Relaxed structures from a DFT study of randomly placed Nb atoms on Cu sites in Cu (Fm-3m); 12.0 per 100 lattice sites

They can include metastable forms, forms that only their symmetry keeps from distorting, and reference structures, such as a clean host or a free molecule. Many lattices were held, and may come from another functional. Learned potentials proposed many of the starting structures, and made any amorphous part.

A periodic cell (183 Cu and 25 Nb atoms), relaxed in PBEsol with the lattice free:
208
Lattice="3.648 -9.1551 9.1758 3.6684 -7.2834 -10.9784 12.7797 5.4719 -0.026" pbc="T T T"
Cu 5.411 -7.291 -9.153
Cu 16.38 -3.676 -9.167
Cu 9.025 -3.623 -9.16
Cu 14.554 -1.823 -9.173
Cu 10.909 -5.574 -9.11
Nb 7.285 -5.508 -9.115
Cu 12.887 -3.779 -9.127
Nb 10.987 -3.638 -7.363
Cu 14.601 0.059 -7.415
Nb 5.484 -9.164 -7.306
Cu 9.124 -9.169 -7.325
Cu 7.415 -7.353 -7.273
Cu 3.534 -7.285 -7.337
Cu 10.963 -7.338 -7.309
Cu 16.335 -5.572 -7.328
Cu 9.179 -5.519 -7.273
Cu 12.846 -5.536 -7.264
Cu 14.637 -3.698 -7.341
Cu 12.939 -1.798 -7.291
Cu 5.434 -5.494 -7.202
Cu 7.354 -3.582 -7.218
Cu 7.389 -5.472 -5.576
Cu 5.425 -3.604 -5.558
Cu 9.16 -10.954 -5.505
Nb 5.504 -10.905 -5.488
Cu 10.957 -9.123 -5.543
Cu 12.742 -7.351 -5.518
Cu 9.201 -7.323 -5.518
Cu 16.375 -7.338 -5.496
Cu 14.577 -5.552 -5.473
Cu 3.533 -5.471 -5.528
Cu 10.994 -5.535 -5.5
Cu 9.173 -3.65 -5.47
Cu 12.897 -3.674 -5.516
Cu 7.264 -1.799 -5.457
Cu 11.058 -1.808 -5.541
Cu 14.637 -1.809 -5.487
Cu 12.835 -0.023 -5.546
Cu 7.485 -9.146 -5.376
Nb 5.474 -7.44 -5.429
Cu 16.247 -3.713 -5.426
Cu 7.336 -3.697 -3.819
Cu 11.072 -3.676 -3.775
Cu 9.283 -1.866 -3.807
Cu 5.341 -1.784 -3.779
Cu 7.415 -10.992 -3.663
Cu 10.959 -10.895 -3.695
Cu 9.261 -9.104 -3.676
Cu 12.699 -9.089 -3.675
Cu 16.39 -8.994 -3.668
Cu 7.488 -7.262 -3.668
Cu 10.963 -7.31 -3.665
Cu 14.518 -7.332 -3.72
Cu 18.28 -7.257 -3.677
Nb 5.439 -5.525 -3.739
Cu 9.212 -5.496 -3.733
Cu 12.731 -5.529 -3.716
Cu 14.522 -3.684 -3.654
Cu 3.595 -3.618 -3.69
Cu 12.818 -1.844 -3.727
Cu 11.137 0.029 -3.748
Cu 14.577 -0.018 -3.656
Cu 9.215 -12.735 -3.638
Cu 14.466 -10.85 -3.57
Cu 16.354 -5.553 -3.646
Cu 12.823 1.849 -3.638
Cu 5.385 -9.183 -3.528
Cu 3.506 -7.371 -3.536
Cu 16.456 -10.902 -2.026
Nb 7.262 -1.741 -1.956
Cu 9.055 -14.617 -1.858
Cu 7.338 -12.656 -1.859
Cu 11.012 -12.725 -1.871
Cu 9.243 -10.909 -1.857
Nb 18.365 -9.117 -1.854
Cu 14.607 -9.007 -1.882
Cu 11.125 -1.805 -1.89
Nb 9.217 -0.002 -1.928
Cu 11.115 1.783 -1.866
Nb 14.582 -12.853 -1.795
Cu 5.447 -11.001 -1.809
Cu 12.691 -10.833 -1.817
Nb 7.345 -9.111 -1.845
Cu 10.921 -9.105 -1.788
Cu 12.704 -7.399 -1.801
Cu 5.462 -7.304 -1.808
Cu 9.239 -7.253 -1.78
Cu 16.453 -7.278 -1.789
Cu 7.371 -5.6 -1.773
Cu 3.528 -5.485 -1.805
Cu 11.044 -5.529 -1.823
Nb 14.492 -5.526 -1.785
Cu 1.852 -3.658 -1.811
Nb 5.522 -3.671 -1.782
Cu 12.684 -3.67 -1.828
Cu 16.393 -3.729 -1.838
Nb 9.168 -3.648 -1.838
Cu 3.59 -1.85 -1.805
Cu 14.466 -1.905 -1.834
Cu 5.292 -0.042 -1.816
Cu 12.841 -0.004 -1.838
Cu 12.905 3.624 -1.831
Cu 5.396 1.745 -0.066
Nb 10.958 3.627 -0.074
Nb 9.179 -12.749 -0.014
Cu 7.303 -10.904 0.034
Cu 11.014 -10.89 0.042
Nb 14.714 -10.872 -0.044
Cu 5.477 -9.133 0.008
Cu 9.171 -9.13 0.041
Cu 16.523 -9.029 -0.012
Cu 14.596 -7.364 0.035
Nb 3.581 -7.341 0.007
Cu 18.339 -7.231 0.031
Cu 16.446 -5.442 0.009
Cu 12.764 -1.842 0.043
Cu 3.606 -0.089 0.026
Cu 0.088 -0.036 -0.003
Cu 14.533 -0.025 0.007
Cu 11.118 0.063 0.039
Cu 12.869 1.821 0.009
Cu 7.338 -14.617 0.084
Cu 12.739 -9.059 0.063
Cu 7.329 -7.294 0.069
Cu 10.936 -7.282 0.076
Cu 5.491 -5.528 0.056
Cu 9.173 -5.505 0.088
Cu 12.721 -5.522 0.085
Cu 3.588 -3.695 0.059
Cu 7.317 -3.735 0.121
Cu 11.057 -3.722 0.097
Cu 14.495 -3.676 0.054
Cu 1.834 -1.875 0.083
Cu 5.446 -1.82 0.079
Nb 9.24 -1.793 0.104
Cu 7.211 0.002 0.089
Cu 9.147 1.683 0.076
Cu 16.432 -7.24 1.737
Cu 5.479 -10.876 1.802
Cu 7.324 -9.118 1.779
Cu 10.918 -9.133 1.833
Cu 5.479 -7.337 1.84
Cu 9.1 -7.313 1.846
Cu 12.83 -7.271 1.799
Cu 3.647 -5.477 1.845
Cu 7.27 -5.502 1.84
Cu 14.623 -5.471 1.776
Cu 5.462 -3.699 1.798
Cu 9.136 -3.712 1.848
Cu 3.679 -1.866 1.809
Cu 7.306 -12.755 1.856
Cu 9.146 -10.917 1.874
Cu 12.738 -10.944 1.865
Cu 14.732 -9.1 1.856
Cu 10.954 -5.473 1.901
Cu 1.81 -3.739 1.858
Cu 12.794 -3.659 1.899
Cu 16.415 -3.672 1.861
Cu 7.249 -1.862 1.877
Cu 11.072 -1.805 1.911
Cu 14.552 -1.839 1.876
Cu 5.481 -0.076 1.878
Cu 9.126 0.031 1.936
Cu 12.806 -0.016 1.86
Cu 10.981 1.736 1.863
Cu 10.93 -7.288 3.522
Cu 7.289 -10.895 3.6
Cu 5.513 -9.134 3.607
Cu 9.093 -9.127 3.612
Nb 12.842 -9.087 3.627
Cu 3.691 -7.27 3.616
Cu 7.265 -7.332 3.594
Cu 14.752 -7.268 3.623
Nb 18.198 -7.247 3.634
Cu 5.521 -5.504 3.627
Cu 9.021 -5.453 3.584
Cu 12.863 -5.521 3.585
Cu 16.392 -5.429 3.618
Cu 3.766 -3.732 3.636
Cu 7.252 -3.647 3.618
Cu 10.93 -3.604 3.582
Cu 14.601 -3.621 3.647
Cu 9.099 -1.855 3.588
Cu 14.632 -0.028 3.63
Cu 12.802 -1.795 3.711
Cu 10.929 -0.088 3.698
Cu 10.911 -9.067 5.35
Cu 12.874 -7.257 5.407
Cu 9.05 -3.602 5.441
Cu 7.202 -9.178 5.484
Cu 5.593 -7.263 5.481
Nb 9.063 -7.284 5.518
Cu 3.759 -5.524 5.457
Nb 10.898 -5.485 5.472
Cu 14.664 -5.542 5.52
Cu 7.268 -5.395 5.461
Nb 16.497 -3.622 5.478
Cu 10.85 -1.866 5.474
Cu 14.64 -1.729 5.498
Cu 5.505 -10.966 5.555
Nb 12.737 -3.7 5.575
Cu 3.747 -7.203 7.289
Cu 12.796 -5.727 7.325
Cu 8.999 -5.41 7.346
Cu 14.693 -3.65 7.297
Cu 5.518 -9.146 7.397
Cu 10.889 -7.473 7.372
Cu 7.205 -7.32 7.41

A periodic cell (183 Cu and 25 Nb atoms), relaxed in PBEsol with the lattice free:
208
Lattice="3.6347 -7.3431 -10.9789 -10.9211 3.6656 -7.321 7.2818 11.0128 -3.6541" pbc="T T T"
Cu -1.83 3.718 -20.207
Cu 0.014 5.458 -20.145
Cu -1.925 1.896 -18.43
Cu -3.628 3.689 -18.36
Cu -0.047 3.716 -18.36
Nb -7.224 -3.598 -18.317
Cu -5.374 -1.715 -18.322
Cu -3.569 0.018 -18.294
Cu -1.833 5.453 -18.315
Cu 1.783 5.495 -18.342
Cu 0.043 7.331 -18.278
Cu 5.41 5.517 -18.248
Cu 1.809 3.658 -16.564
Cu -5.376 0.021 -16.457
Cu -3.556 1.819 -16.462
Nb -0.176 1.849 -16.508
Cu 3.716 1.843 -16.508
Cu -1.976 3.761 -16.487
Cu -3.655 5.55 -16.474
Cu -0.02 5.48 -16.543
Cu -1.797 7.279 -16.538
Cu -0.019 9.168 -16.493
Cu -5.472 -3.673 -16.4
Cu -3.704 -1.815 -16.425
Cu -7.192 -1.733 -16.39
Cu -1.926 -0.096 -16.44
Cu 5.471 3.672 -16.428
Nb 3.569 5.485 -16.428
Cu 1.74 7.357 -16.446
Cu -7.219 0.049 -14.657
Cu -5.36 1.779 -14.658
Cu 5.472 1.811 -14.653
Cu 7.267 3.705 -14.672
Cu -0.056 7.236 -14.688
Cu 3.598 7.411 -14.651
Cu -1.732 9.049 -14.673
Cu 1.708 9.176 -14.687
Cu -3.708 -3.662 -14.63
Cu -0.053 -3.714 -14.598
Cu -1.931 -1.894 -14.589
Cu 1.808 -1.886 -14.631
Cu -5.475 -1.822 -14.599
Cu -3.677 -0.056 -14.593
Cu -0.194 -0.082 -14.615
Cu 3.79 -0.026 -14.646
Nb 1.829 1.834 -14.602
Cu 3.746 3.636 -14.599
Cu -3.668 3.677 -14.621
Cu -5.366 5.543 -14.639
Cu 1.776 5.493 -14.631
Cu 5.519 5.531 -14.615
Cu -1.96 5.577 -14.641
Cu -3.639 7.401 -14.623
Cu -2 1.789 -14.53
Nb -0.133 3.72 -14.544
Cu -8.967 0.046 -12.861
Cu 7.272 1.807 -12.857
Cu 5.538 3.616 -12.867
Cu 3.712 5.515 -12.949
Cu 7.286 5.541 -12.86
Cu 5.402 7.451 -12.893
Cu -0.052 -5.447 -12.794
Cu -1.849 -3.686 -12.772
Cu 1.801 -3.718 -12.82
Cu -3.715 -1.892 -12.811
Nb 3.703 -1.902 -12.8
Cu -1.986 -0.052 -12.777
Cu 1.877 -0.075 -12.804
Cu -5.507 -0.027 -12.823
Cu 5.522 -0.019 -12.787
Cu -0.162 1.672 -12.813
Cu -7.25 1.805 -12.803
Cu -3.745 1.799 -12.756
Cu 3.795 1.756 -12.785
Cu -5.392 3.663 -12.778
Cu -2.034 3.683 -12.752
Nb 9.13 3.739 -12.784
Cu 1.931 3.781 -12.812
Cu -3.705 5.573 -12.826
Cu -1.833 7.309 -12.816
Nb 1.777 7.344 -12.779
Cu -5.405 7.42 -12.797
Cu -3.524 9.078 -12.751
Cu -0.11 9.168 -12.821
Cu -1.795 10.994 -12.757
Nb -0.004 -1.833 -12.749
Cu -0.087 5.565 -12.705
Cu -0.096 3.659 -11.236
Nb 1.799 1.816 -11.055
Cu 3.725 7.477 -11.055
Cu 1.785 -5.373 -11.014
Cu -1.914 -1.822 -10.975
Cu -3.745 -0.074 -11.025
Cu -7.349 -0.038 -10.992
Cu -0.103 -0.029 -10.954
Cu -5.532 1.77 -11.029
Cu -1.918 1.808 -11.034
Cu 5.524 1.815 -10.977
Cu -9.041 1.901 -10.977
Cu -7.176 3.649 -11.005
Cu 3.747 3.578 -11.032
Cu 7.266 3.593 -10.978
Cu -3.734 3.701 -10.986
Cu 2.035 5.409 -11.025
Cu -1.977 5.543 -11.034
Nb 5.461 5.516 -10.975
Cu -5.445 5.558 -11.004
Cu -0.149 7.44 -10.99
Cu 1.753 9.269 -11.003
Cu 3.702 -3.726 -10.939
Cu -0.011 -3.64 -10.895
Cu 1.879 -1.85 -10.888
Cu 5.576 -1.856 -10.934
Cu 3.758 -0.037 -10.905
Cu 9.15 5.555 -10.921
Cu -3.638 7.363 -10.933
Nb 7.225 7.375 -10.94
Cu -5.399 9.15 -10.881
Cu -1.856 9.188 -10.915
Cu -3.539 10.992 -10.906
Cu -0.042 10.963 -10.927
Cu -1.742 12.78 -10.93
Nb -0.014 5.467 -9.275
Cu 3.751 -1.896 -9.191
Cu -3.706 -1.759 -9.199
Cu -0.014 -1.775 -9.185
Cu -5.591 -0.088 -9.215
Cu -1.853 -0.047 -9.162
Cu 5.605 -0.01 -9.183
Cu -7.28 1.773 -9.183
Nb -3.733 1.781 -9.165
Cu 3.717 1.835 -9.164
Nb 0.032 1.957 -9.165
Cu -8.983 3.687 -9.192
Cu -5.479 3.699 -9.202
Cu -1.985 3.709 -9.242
Cu 7.36 5.339 -9.155
Cu -3.713 5.518 -9.189
Cu -7.154 5.565 -9.151
Cu -5.455 7.36 -9.151
Nb 1.879 7.353 -9.236
Cu 1.883 -3.672 -9.145
Cu 1.861 -0.064 -9.135
Cu 5.461 3.596 -9.119
Cu 2 3.708 -9.13
Cu 3.663 5.434 -9.069
Cu -1.898 7.37 -9.097
Cu 5.283 7.388 -9.095
Cu -0.059 9.132 -9.121
Cu -3.645 9.226 -9.094
Cu 3.612 9.317 -9.14
Cu 1.719 10.929 -9.09
Cu -1.794 11.001 -9.095
Cu 0.006 12.8 -9.056
Cu 1.878 -1.84 -7.366
Cu -3.723 -0.08 -7.356
Cu 5.428 5.426 -7.387
Cu -1.982 5.508 -7.365
Cu -3.743 7.335 -7.398
Nb 7.379 7.27 -7.404
Cu -1.838 -1.732 -7.311
Cu 0.063 -0.028 -7.322
Nb 3.758 -0.021 -7.335
Cu -5.574 1.714 -7.311
Cu -1.873 1.752 -7.315
Cu 3.683 3.601 -7.284
Nb -7.25 3.682 -7.287
Cu -3.737 3.706 -7.314
Cu -5.443 5.546 -7.294
Cu 1.901 5.503 -7.253
Cu 0.045 7.286 -7.298
Cu 3.622 7.331 -7.257
Cu -1.803 9.191 -7.349
Cu 1.864 9.189 -7.269
Nb 5.461 9.249 -7.275
Cu 0.016 10.956 -7.315
Cu 1.885 1.811 -7.245
Nb -0.069 3.691 -7.237
Cu 3.563 11.073 -7.21
Cu 0.091 -1.718 -5.482
Cu -1.769 0.015 -5.519
Cu 1.884 -0.02 -5.481
Nb -3.701 1.764 -5.521
Cu -0.031 1.757 -5.476
Cu 3.787 1.876 -5.494
Cu 1.911 3.677 -5.506
Cu 3.655 5.45 -5.49
Nb -1.874 7.279 -5.486
Cu 1.862 7.334 -5.509
Cu -5.518 3.674 -5.388
Cu -1.946 3.721 -5.424
Cu -3.772 5.454 -5.431
Cu 0.079 5.522 -5.411
Nb 5.539 7.266 -5.439
Cu 3.591 9.194 -5.403
Cu 7.43 9.188 -5.426
Cu 5.41 11.123 -5.429
Cu -0.016 3.642 -3.778
Nb 1.933 1.888 -3.673
Cu 3.763 3.732 -3.665
Cu 1.902 5.443 -3.708
Cu 5.449 9.195 -3.695
Cu 0.07 0.042 -3.568
Cu -1.802 1.794 -3.639
Cu 3.589 7.303 -3.644
Cu 0.031 1.958 -1.859
Cu 3.629 5.526 -1.877
Cu 1.954 3.697 -1.802

A periodic cell (183 Cu and 25 Nb atoms), relaxed in PBEsol with the lattice free:
208
Lattice="-0.0163 7.3323 10.9512 0.0133 -10.9645 7.2781 14.6825 -0.0223 -0.0068" pbc="T T T"
Cu 3.785 -1.816 1.794
Nb 10.892 -1.746 1.787
Cu 14.62 -1.658 1.767
Cu 1.841 0.02 1.811
Cu 5.536 0.042 1.825
Cu 12.798 0.055 1.822
Cu 9.166 0.176 1.821
Nb 7.431 -1.783 1.854
Nb 0.037 -3.539 3.531
Cu 1.967 -1.759 3.537
Cu 3.682 -3.609 3.586
Cu 12.767 -1.741 3.63
Cu -0.002 0 3.636
Cu 3.727 -0.009 3.62
Cu 9.192 -5.572 3.743
Cu 5.527 -5.434 3.674
Cu 11.038 -3.615 3.708
Cu 5.483 -1.781 3.685
Cu 7.354 0.113 3.694
Cu 10.97 0.099 3.735
Cu 1.818 1.737 3.706
Cu 5.53 1.765 3.706
Cu 9.174 1.843 3.709
Cu 12.81 1.802 3.652
Cu 7.315 -3.669 3.79
Cu 9.187 -1.714 3.807
Cu 1.872 -7.44 5.381
Cu 9.179 -7.418 5.427
Cu 12.77 -7.42 5.419
Cu 7.345 -5.597 5.422
Cu 3.634 -5.453 5.414
Nb 0.162 -5.362 5.423
Cu 9.223 -3.672 5.391
Cu 5.403 -3.621 5.394
Cu 7.317 -1.753 5.405
Cu 1.879 -0.03 5.42
Cu 12.823 0.043 5.429
Cu 3.722 1.729 5.438
Cu 14.625 1.754 5.441
Cu 1.746 3.586 5.407
Cu 5.559 -7.382 5.474
Cu 10.973 -5.548 5.513
Cu 2.047 -3.505 5.522
Nb 0.003 -1.859 5.509
Cu 11.036 -1.797 5.464
Cu 3.71 -1.708 5.495
Cu 5.552 0.016 5.487
Cu 9.146 0.072 5.509
Cu 10.996 1.918 5.509
Cu 5.575 3.605 5.484
Cu 9.154 3.619 5.53
Cu 12.834 3.636 5.457
Cu 12.732 -3.642 5.577
Cu 7.351 1.829 5.561
Cu 3.631 -7.346 7.116
Cu 5.419 -5.533 7.124
Cu 5.509 -9.227 7.193
Cu 9.185 -9.168 7.211
Cu 12.793 -9.233 7.249
Cu 7.38 -7.423 7.192
Cu 9.185 -5.603 7.177
Cu 12.756 -5.489 7.244
Nb 7.302 -3.703 7.202
Cu 10.893 -3.642 7.246
Cu 9.144 -1.809 7.233
Cu -0.003 3.729 7.245
Cu 14.657 -10.922 7.257
Cu 1.883 -9.212 7.262
Cu 11.032 -7.424 7.259
Nb 14.638 -7.354 7.259
Cu 1.989 -5.394 7.319
Cu 3.776 -3.576 7.264
Cu 5.54 -1.763 7.258
Cu 7.362 -0.013 7.283
Nb 11.046 0.045 7.311
Cu 14.515 -0.033 7.342
Cu 3.79 0.051 7.326
Cu 5.554 1.796 7.309
Cu 9.144 1.885 7.334
Cu 12.867 1.933 7.269
Nb 3.636 3.638 7.282
Cu 7.305 3.655 7.319
Cu 10.979 3.66 7.342
Cu 0.028 -3.655 7.41
Cu 12.802 -1.891 7.393
Cu 1.898 -1.637 7.354
Nb 1.794 1.716 7.403
Cu 1.872 -3.623 9.044
Cu 3.68 -9.276 9.113
Cu 11.039 -9.168 9.089
Cu 14.662 -9.222 9.141
Cu 7.328 -9.146 9.075
Cu 9.193 -7.482 9.089
Nb 5.408 -7.368 9.074
Cu 12.819 -7.376 9.142
Nb 7.345 -5.619 9.133
Nb 10.923 -5.533 9.118
Cu 14.581 -5.471 9.115
Cu 3.802 -5.337 9.066
Cu 12.82 -3.716 9.067
Cu 9.12 -3.642 9.128
Cu 10.92 -1.908 9.067
Cu 0.059 -1.801 9.098
Cu 7.295 -1.809 9.091
Cu 9.102 0.009 9.07
Cu 5.619 0.068 9.146
Cu 7.35 1.858 9.083
Cu 11.011 1.897 9.137
Cu 5.566 3.659 9.114
Cu 9.142 3.663 9.135
Cu 12.754 3.737 9.149
Cu 14.596 5.422 9.114
Cu 3.745 5.52 9.114
Cu 7.315 5.494 9.105
Cu 10.962 5.498 9.148
Nb 1.935 -7.31 9.161
Cu 5.551 -3.639 9.158
Nb 3.758 -1.773 9.19
Cu 12.818 0.024 9.169
Cu 3.773 1.793 9.228
Nb 14.622 1.948 9.229
Cu 1.834 3.855 9.219
Cu 1.866 -0.019 9.392
Cu 9.13 1.782 10.846
Cu 9.107 5.571 10.788
Cu 11.01 -7.395 10.938
Cu 14.606 -7.372 10.929
Nb 1.893 -5.451 10.948
Cu 14.654 -3.687 10.892
Nb 12.767 -1.896 10.892
Cu 14.603 -0.069 10.94
Cu 7.328 0.081 10.94
Cu 10.959 0.053 10.888
Cu 1.947 1.983 10.906
Cu 7.307 3.642 10.877
Cu 10.97 3.653 10.871
Cu 3.78 3.75 10.887
Cu 5.541 5.528 10.904
Cu 12.81 5.584 10.899
Cu 7.373 -7.43 11.017
Cu 5.457 -5.516 11.033
Cu 12.846 -5.508 10.954
Cu 3.798 -3.653 10.985
Cu 7.289 -3.696 10.973
Cu 10.947 -3.746 11.039
Cu 1.8 -1.995 10.952
Cu 5.659 -1.806 10.998
Nb 9.12 -1.816 10.971
Cu 3.845 0.044 11.036
Cu 5.567 1.895 10.954
Cu 12.745 1.853 11.035
Cu 3.714 7.277 10.973
Cu 3.731 -7.386 11.13
Cu 9.159 -5.564 11.062
Cu 14.639 3.823 11.073
Cu 1.835 5.539 11.055
Cu -0.006 1.887 12.626
Cu 11.019 -5.619 12.741
Cu 14.623 -5.493 12.74
Cu 12.847 -3.749 12.744
Cu 3.759 -1.916 12.672
Nb 1.844 0.014 12.664
Cu 5.598 0.001 12.747
Cu 12.873 -0.03 12.729
Cu 10.939 1.743 12.718
Cu 3.788 1.943 12.713
Cu 1.963 3.696 12.664
Cu 12.704 3.733 12.674
Cu 7.326 -5.551 12.761
Cu 3.733 -5.419 12.813
Cu 5.588 -3.677 12.786
Cu 9.068 -3.745 12.775
Cu 1.835 -3.616 12.837
Cu 14.648 -1.933 12.767
Cu 7.321 -1.824 12.828
Cu 10.972 -1.757 12.777
Cu 9.084 0.095 12.797
Cu 7.261 1.838 12.822
Nb 9.151 3.62 12.789
Cu 5.545 3.698 12.791
Cu 1.794 -5.49 14.477
Cu 3.747 -3.655 14.541
Nb 10.978 -3.696 14.527
Cu 14.592 -3.729 14.543
Cu 9.106 -1.808 14.538
Cu 12.842 -1.801 14.517
Nb 3.736 -0.051 14.513
Cu 1.942 1.904 14.481
Cu 9.138 -5.572 14.593
Cu 12.825 -5.56 14.586
Cu 5.575 -5.473 14.57
Cu 7.379 -3.706 14.574
Cu 1.819 -1.887 14.558
Cu 5.573 -1.913 14.582
Cu 10.926 -0.062 14.568
Cu 0.026 -0.016 14.563
Cu 7.284 0.01 14.582
Nb 12.76 1.825 14.574
Cu 14.625 -1.869 16.318
Cu 7.331 -1.833 16.33
Cu 10.982 -1.821 16.346
Nb 1.825 -3.719 16.378
Cu 5.543 -3.683 16.355
Cu 9.106 -3.624 16.355
Cu 12.864 -3.646 16.361
Cu 3.722 -1.914 16.402
Cu 10.957 -3.578 18.101
Cu 7.327 -3.564 18.163
